* orthorhombic CaCdSSe (space group Pmm2, orthorhombic): DFT (PBE) conduction-band effective mass 0.23 m_e
* orthorhombic aluminum orthotantalate (space group Cmmm, orthorhombic), under an applied pressure of 6 GPa: PET-OMAD-S (machine-learned potential) wavenumber of the lowest-lying optical phonon at the Brillouin zone centre (negative if imaginary) 104.8 1/cm